Calculated properties

[LC-ωPBE-D3(BJ)/SMD//B3LYP-D4] aqueous Ge–Ge hydrolysis of the germanium model cluster GeH(GeH₃)F–GeH₃, 3 additional explicit water molecules, pure water, associative mechanism (remark: this method missed its lab check; ωB97M-V's barriers for Ge and SiGe are far above those from measured etch rates): activation free energy at 25 °C (largest rise from the reactants or any earlier minimum) = 152.0 kJ/mol, per-bond log10 TST rate (rate in s⁻¹) in water alone at T = 25 °C = -13.8
[LC-ωPBE-D3(BJ)/SMD//B3LYP-D4] Si–O bond cleavage in Si(OSiH₃)F₂-OSiH₃ (SiO₂ cluster model) by HO₂⁻ in aqueous solution with the anion's O–O bond left intact, 3 additional explicit H₂O, etchant at 1 mol L⁻¹, associative reaction path (remark: this method missed its lab check): overall free-energy barrier ΔG‡ (25 °C, largest climb from the reactants or any earlier minimum, even an off-pathway one) = 65.4 kJ/mol, log10 of the pseudo-first-order Eyring rate constant per bond in s⁻¹ at 25 °C and 1 mol/L etchant = 1.3